DFT results

DD-PBE0 on HSE06 geometries predicts that a substitutional phosphorus impurity at the oxygen site in IGZO [P2/m] (Ga and Zn ordered in rows, charge +2, spin 1/2, on the O site with 2 Ga and 2 Zn at a mean 2.03 Å, about C1 symmetry, nucleus: Zn with 3 O at 1.83 to 1.99 Å and 1 P at 2.30 Å, 2.3 Å from the atom with the most spin) (remark: this charge is never the stable one) has a quadrupole coupling eQVzz/h of ⁶⁷Zn of -45.9 MHz and a net spin on the atom (in its Voronoi cell) of 0.116 electrons. HSE06 hybrid DFT predicts that a substitutional silver impurity at the zinc site in zinc oxide (charge 0, spin 1/2, about C3v symmetry, nucleus: Zn with 4 O at 1.95 to 1.98 Å, 3.23 Å from the atom with the most spin, mean of 3 alike) has a quadrupole coupling eQVzz/h of ⁶⁷Zn of 2.96 MHz, a field-gradient asymmetry η of 0.03, a net spin on the atom (in its Voronoi cell) of 0.003 electrons, a net s spin on the atom (in its PAW sphere) of -0.001 electrons and a net d spin on the atom (in its PAW sphere) of 0.003 electrons.